DFT results

According to PBEsol, Cu2ZnSiS2Se2 (Fmm2, no. 42) has a theoretical lowest direct band-gap energy E_dir of 0.781 eV.